Computed values

Task: estimate the PBEsol result for Cd substituting for Ag in Fe2AgS3 (Cmce) (1 in 4).
Answer: electronic density of states near the Fermi level (within about 0.4 eV) 0.721 states/eV per atom

Q: What does HISS give for trigonal PdAuAgSn$_{2}$ (P3m1, trigonal)?
A: The electronic density of states near the Fermi level (within about 0.4 eV) is 0.256 states/eV per atom.